Simulation summary

According to rev-vdW-DF2//r²SCAN+rVV10, ZrCl₄ on α-quartz SiO₂(0001) with 9.7 F per nm² (0.70 intact molecules per nm²) (remark: not checked against measurements) has an E_ads (negative for stable adsorption) of -0.34 eV.
According to harmonic transition-state theory on r²SCAN+rVV10//rev-vdW-DF2, the reaction MoOF4* → MoOF3* + F* on Mo(110) precovered with 23.2 B per nm² (1.12 nm² cell) (remark: the same calculation in rev-vdW-DF2 missed its lab check on clean surfaces' barriers; DFT didn't follow the whole path; may be too fast, as any rise to the separated fragments isn't counted) has a lg(k_fwd/s⁻¹) at 200 °C of 10.7, a lg(k_fwd/s⁻¹) at 300 °C of 11.0, a lg(k_fwd/s⁻¹) at 400 °C of 11.2 and a common logarithm of the reaction probability per molecule striking the surface from the gas at 300 °C of 0.0.
At the r²SCAN level, the complex formed by a substitutional magnesium impurity at the indium site and an indium monovacancy (MgIn–VIn) in bixbyite indium oxide (at In sites with 6 O neighbors (average 2.18 Å) and 6 O neighbors (average 2.19 Å), spin moment 0 μB in the -2 charge state and 1 μB in the -3 charge state, with the -2 charge state in a metastable structure) (remark: one charge is never the lowest (negative U); a lower electronic state was found; the pair isn't bound at some charges; the host also self-traps holes; such energies were too low in their lab check) shows a vertical emission energy for radiative hole capture at charge state -3 of 0.15 eV.
At the r²SCAN level, N on P's site next to a vacancy of P in zinc-blende GaP [F-43m] (charge +1, C1 symmetry, local vibrational mode: the 2nd highest of 3) shows a fractional contribution of the defect's nitrogen atom to the kinetic energy of the mode of 0.90 and an angle between ⟨110⟩ and the displacement of the defect N atom of 2 °.
According to LC-ωPBE-D3(BJ)/SMD//B3LYP-D4, Si–O bond cleavage in the silicon oxynitride cluster model Si(NH₂)(OH)₂-OSiH₃ by H₂PO₄⁻ in aqueous solution (associative pathway, 3 additional explicit waters, etchant concentration 1 mol/L) (remark: this method missed its lab check; probably overstates the barrier, as another protonated group would leave first) has a ΔG‡(25 °C, largest rise from reactants or any earlier minimum) of 74.1 kJ mol⁻¹ and a log10 of the Eyring rate constant per bond (s⁻¹) at 25 °C and 1 M etchant of -0.2.
At the r²SCAN level, monoclinic zirconia [P2₁/c, No. 14] (baddeleyite-type, a < b < c setting, β = 99°, fully relaxed uniaxial tension in the [001] direction) shows a shortest Zr–O bond length at peak stress among bonds present in the unstrained crystal of 2.03 Å, a largest separation of initially neighbouring zirconium and oxygen atoms at the highest stress reached of 2.50 Å, a shortest O–O bond length at peak stress among bonds present in the unstrained crystal of 2.59 Å and a maximum O-O distance at maximum stress among pairs that are neighbors at zero strain of 2.63 Å.
At the DD-RSH-CAM level, Au on La's site in hexagonal La2O3 [P-3m1] shows an Au–O nearest-neighbour bond length for charge +4 of 2.02 Å, a displacement of Au from the lattice site in charge state +4 of 0.21 Å, an Au–O nearest-neighbour bond length for charge +3 of 1.97 Å, a displacement of Au from the lattice site in charge state +3 of 1.12 Å, an Au–O nearest-neighbour bond length for charge +2 of 1.97 Å and a displacement of Au from the lattice site in charge state +2 of 1.07 Å.
According to PBE0-D3(BJ)/SMD//B3LYP-D4, rupture of the Si–N linkage of Si(CH₂SiH₃)(OH)₂-NHSiH₃ (a molecular model of SiCN) on attack by HF together with H₃PO₄ in water (3 additional explicit water molecules, 1 M preassociated etchant, associative pathway) (remark: this method missed its lab check; ωB97M-V's Si-N barriers are far below those from measured etch rates) has a ΔG‡(25 °C, largest rise from reactants or any earlier minimum) of 45.2 kJ mol⁻¹ and a log10 of the Eyring rate constant per bond (s⁻¹) at 25 °C and 1 M preassociated etchant of 4.9.
According to r²SCAN, TiAl [P4/mmm] (L10 structure, under a constant hydrostatic tension of 2 GPa, in tension along [001], other stresses relaxed, stress and strain counted from the hydrostatic state) (remark: past the first instability in r2SCAN) has a volume strain εV in tension at ε = 20% of 10.1 %, a volume strain εV in tension at ε = 22.5% of 11.8 %, a volume strain εV in tension at ε = 25% of 13.7 %, a volume strain εV in tension at ε = 27.5% of 15.6 %, a volume strain εV in tension at ε = 30% of 17.5 % and a volume strain εV in tension at ε = 32.5% of 19.5 %.
According to r²SCAN+rVV10 on rev-vdW-DF2 geometries, an ordered monolayer of the thiol C11H24S (R-SH → RS* + H*, R = undecyl, H* on a surface anion) on bare AlN(10-10) (2.59 molecules per nm², 2 per cell) (remark: this kind of calculation missed its lab check; such changes were mostly too negative) has a work function change upon coating (vacuum level shift, no band bending) of -0.81 eV.
According to transition-state theory on PBEsol with r²SCAN+rVV10's prefactor, a zirconium adatom on magnesium (0001) (remark: the same calculation in r2SCAN+rVV10 missed its lab check on barriers; only a scale, as the barrier is under 3 kT) has a hopping rate per path in the easiest direction at 400 °C of 1.1e+11 s⁻¹.
According to rev-vdW-DF2, a single Ru_Si substitutional defect in the first atomic layer of C54-TiSi₂(131) with mixed Si/Ti termination (lattice parameters a < b < c) has a height of Ru relative to the top atomic plane of the clean surface of -0.13 Å, a displacement Δr of Ru from its nominal lattice site of 0.32 Å, a distance between Ru and the closest Ti atom of 2.45 Å, a distance between Ru and the closest Si atom of 2.55 Å, a q_Bader(Ru) of -0.83 e and a largest atomic displacement in the host lattice of 0.19 Å.
According to ωB97X-D3(BJ), the pre-reaction complex of the gas-phase oxidative addition Pt(PF₃)₃ + CH₃CH₂I → Pt(C₂H₅)I(PF₃)₃ (spin singlet) has a C–I separation for the bond that undergoes scission in the reaction of 2.13 Å, a C-I Mayer bond order (bond broken by the reaction) of 1.00, a d(Pt–C) for the bond formed by the reaction of 3.81 Å, a MBO(Pt–C) for the bond formed during the reaction of 0.00, a d(Pt–I) for the bond formed by the reaction of 2.74 Å and a MBO(Pt–I) for the bond formed during the reaction of 0.39.
According to r²SCAN+rVV10//rev-vdW-DF2, the reaction Al(Cp)* → Al* + (Cp)* on Al-terminated NiAl(100) (remark: this method puts whole depositions too far uphill; an adsorbate's ring lies on the surface, and has nearly left its metal) has a reaction energy for separately adsorbed reactants and products of -1.11 eV.
According to HSE06 on r²SCAN geometries, an O atom (bonded to 3 Ga; 2.77 Å from the defect) (the higher in coupling of 2 such) at an O vacancy holding one H (charge +1; as H on metal; the missing O was bonded to 2 Ga and 1 Zn; nearest metals Ga at 2.0 Å, Ga at 2.0 Å, Zn at 2.6 Å, Ga at 3.1 Å and Ga at 3.3 Å) in amorphous gallium zinc oxide with an atomic Ga:Zn ratio of 5:1 (remark: such values missed their lab check; a learned potential made the glass) has a ¹⁷O C_Q of 6.39 MHz.
According to HSE06 on r²SCAN+rVV10 geometries, Ti-substituted HfO₂ (monoclinic, P21/c) with a Ti cation fraction of 12.5% (epitaxially strained to the (001) plane of the polar phase at -2% biaxial strain, in its own lowest-energy orientation, single Hf₂₈Ti₄O₆₄ SQS) (remark: not checked against measurements) has an energy of the highest filled state with respect to the polar Pca2_1 film's, with the anions as the alignment reference of -0.06 eV and an anion-aligned conduction band edge, with the polar Pca21 film's conduction band edge as zero of 0.04 eV.
At the LAK on r²SCAN geometries level, an O atom (bonded to 2 In and 1 Zn; 3.66 Å from the defect) at an O vacancy with one H 3.6 Å away (charge -1; as H on metal; the missing O was bonded to 2 In and 1 Ga; the metals nearest to the vacant site are Zn at 1.5 Å, In at 1.9 Å, Zn at 2.1 Å, Zn at 2.6 Å and Ga at 3.0 Å) in amorphous phase of InGaZnO₄ (270 K/ps quench) (remark: such values missed their lab check; a learned potential made the glass; metals trap two of the electrons, and in HSE06 such forms are almost never as stable as charge +1; includes a lasting rearrangement of the glass) shows a ¹⁷O C_Q of 4.73 MHz.
At the ωB97X-D3(BJ) level, the vapor-phase ligand metathesis of CrO₂Cl₂ with SiH₂Cl₂ giving CrH(O)₂Cl and SiHCl₃ shows an entropy change from separated reactants to the transition state on the singlet potential energy surface at 298 K and 1 bar of -171.4 J/(mol K) and a ZPE contribution to ΔH‡ relative to the separated reactants on the singlet surface of 2.8 kJ mol⁻¹.
According to rev-vdW-DF2, the band of the bend of OH bonded to two Al (the highest in wavenumber of 3 such; one mode per cell) at the reacting site before the step O-H* + SiPh(OMe)3 → O-SiPh(OMe)2* + MeOH on OH-terminated α-Al₂O₃(0001) with 15.3 bridging OH nm⁻² (lateral cell size 1.4 nm²) (remark: such values missed their lab check in r2SCAN+rVV10) has a wave number (harmonic) of 914 1/cm.
According to HSE06, the complex formed by a substitutional gold atom and an iron interstitial (Au_Si–Feᵢ) in diamond cubic silicon [Fd3̄m, No. 227] (ground-state configuration in each charge state) (remark: the spin is unsure) has a thermodynamic transition level ε(0/-1) relative to the valence band maximum at a hydrostatic volumetric strain of -1.5% of 0.814 eV, a thermodynamic transition level ε(0/-1) relative to the valence band maximum at a hydrostatic volumetric strain of +1.5% of 0.797 eV, an Ev-referenced 0/-1 charge-state transition energy at -2% biaxial strain in the (001) plane, most favourable orientation of 0.817 eV, an Ev-referenced 0/-1 charge-state transition energy at +2% biaxial strain in the (001) plane, most favourable orientation of 0.779 eV, a defect level E(0/-1) − Ev in the most stable orientation, uniaxially stressed along [110] to -1% strain of 0.773 eV and a defect level E(0/-1) − Ev in the most stable orientation, uniaxially stressed along [110] to +1% strain of 0.810 eV.
According to r²SCAN on HSE06 geometries, the complex formed by a substitutional fluorine impurity at the oxygen site and a substitutional titanium impurity at the hafnium site (FO–TiHf) in ferroelectric orthorhombic hafnium oxide (charge -1, spin 1, on the O site with 3 Hf at a mean 2.10 Å, about C1 symmetry, nucleus: Hf with 7 O at 2.06 to 2.22 Å, 3.37 Å from the atom with the most spin) (remark: the electron may be partly the host's own) has an integrated spin magnetization in the atom's Voronoi volume of 0.014 electrons.
According to transition-state theory on r²SCAN+rVV10, one NO molecule in TiSi₂O₆ (amorphous) (at one cell's bottleneck, in a ring of 3 Ti, 4 Si and 7 O atoms, centred 1.97 Å from the nearest atom of the undisturbed glass, closest contact N to O 2.40 Å) (remark: not checked against measurements; a learned potential made the glass; the search can miss sites where the gas takes an electron or reacts; uncertain by an order of magnitude or more; a real film may be far more permeable) has a cell-specific log10 permeability (mol/(m s Pa), dilute gas, T = 200 °C) of -21.8, a cell-specific log10 permeability (mol/(m s Pa), dilute gas, T = 400 °C) of -19.8 and a cell-specific log10 permeability (mol/(m s Pa), dilute gas, T = 900 °C) of -17.8.
According to r²SCAN, an O atom (bonded to 3 In and 1 Ga; 3.02 Å from the defect) at an O vacancy holding one H (charge +1; as H on metal; the missing O was bonded to 3 In and 1 Zn; nearest metals In at 2.1 Å, In at 2.2 Å, Zn at 2.6 Å, In at 2.7 Å and Zn at 2.9 Å) in a-In–Ga–Zn–O with cation ratio In:Ga:Zn = 3:1:1 (remark: such values missed their lab check; a learned potential made the glass; the sign means little, as η is near 1) has a ¹⁷O C_Q of -1.09 MHz and an asymmetry ηQ of the quadrupole coupling tensor of 0.93.
At the r²SCAN level, B bound to the C vacancy in orthorhombic dimolybdenum carbide [Pbcn, No. 60] (B in 6-fold Mo coordination) (remark: rough, from a coarse k-mesh) shows a relaxation volume of 2.2 Å^3.
According to ωB97M-V without VV10//ωB97X-D3(BJ), gaseous PtCl2(cod) (name: dichloro(1,5-cyclooctadiene)platinum) (remark: not checked against measurements) has an electronic contribution to the mean static polarizability of 22.8 Å^3.
At the TASK level, a Ga vacancy near the interface of Al2O3 on As-terminated In0.5Ga0.5As(001) (5.4 Å into the In0.5Ga0.5As from interface 1, the upper As-terminated (001) face of In0.5Ga0.5As against Al2O3, at a site bonded to 4 As) (remark: one site in one model; a metastable level in HSE06; the same calculation in HSE06 missed its lab check) shows a (-2/-3) charge transition level above the VBM of In₀.₅Ga₀.₅As of 0.45 eV.
At the r²SCAN level, the recoil ejection of SO2 from the surface of monolayer of MoS2, then modified (S replaced by 2 O: 2.9 per nm²) (kick along the outward normal to the group SO2 as a whole with ligands that it shared with its neighbours, which has 1 S-O and 1 O-Mo bonds to the surface and whose S lies 0.87 Å below the highest atom, 1.40 nm² cell at 0 K) (remark: not checked against measurements) shows an energy cost of removing a neutral SO₂ group with both fragment and surface held rigid of 3.02 eV.
According to HSE06, a substitutional boron impurity at the beryllium site (BBe) in wurtzite beryllium oxide [P6₃mc, No. 186] (total magnetic moment 0 μB for q = +1 and 1 μB for q = 0) (remark: one charge is never the lowest (negative U)) has a mass-weighted lattice relaxation ΔQ between the +1 and 0 charge states of 2.78 amu^½ Å and a largest atomic displacement between the +1 and 0 charge states of 0.67 Å.
According to PBEsol on HSE06 geometries, Ca on Ga's site next to Mg on Ga's site in wurtzite GaN [P63mc] (charge 0, spin 1, about C1 symmetry, nucleus: Ga with 4 N at 1.92 to 1.95 Å, 1.93 Å from the atom with the most spin) (remark: the sign means little, as η is near 1) has a ⁶⁹Ga quadrupole coupling constant of -8.45 MHz.
According to r²SCAN, an O atom (neighbours Zn at 1.94 Å (which has 4 O), Ga at 1.99 Å (4 O), Zn at 2.09 Å (4 O), In at 2.16 Å (5 O); 2.35 Å from the defect) at an O vacancy holding one H (charge +1; as H on metal; the missing O was bonded to 2 Ga and 2 Zn; nearest metals Ga at 1.8 Å, Ga at 1.9 Å, Zn at 2.5 Å, Zn at 2.7 Å and Zn at 3.3 Å) in a-In–Ga–Zn–O with cation ratio In:Ga:Zn = 1:1:4 (remark: not checked against measurements; a learned potential made the glass; includes a lasting rearrangement of the glass; without the cell's charged background, about 0.2 eV higher per unit of positive charge; with the core hole its sign may differ) has an initial-state O 1s core-level binding energy shift relative to the O average in the defect-free film of 0.62 eV and an O 1s binding energy shift without final-state effects, relative to the same atom in the absence of the defect of 0.70 eV.
At the r²SCAN+rVV10 level, the reaction Si-CH3 + H2S → Si-SH + CH4 of one molecule with one Si-CH3 bond in low-k organosilicate glass (SiCOH) with a 1:1 CH3:Si ratio (Si₂₂C₂₂O₃₃H₆₆ supercell) (representative Si–C bond (1.84 Å), attacked Si bonded to O at 1.62, 1.63 and 1.63 Å and to C at 1.84 Å, leaving C with 3 H and 1 Si at 111°, 111° and 111° to the bond) (remark: this method missed its lab check on reaction energies; the glass is a bond-switching model) shows an overall reaction energy from the separated molecule and glass to the reacted glass and gaseous by-product (negative if exothermic) of -0.66 eV.
Measurements on Co (phase not stated) find a mean surface energy of 2.282 J/m² (high temperature, printed temperature unit doubtful). At the r²SCAN+rVV10 on rescaled PBEsol geometries level, the (303̄2) hexagonal cobalt surface [P6₃/mmc, No. 194] (vicinal, unreconstructed, terrace plane: (101̄1), terrace termination: short d12, edge termination: lowest PBEsol energy, min. CN: 8 (Co)) (remark: not checked against measurements; a single point with large forces left, so relaxing it would change the energy) shows an E_surf of 2.86 J/m².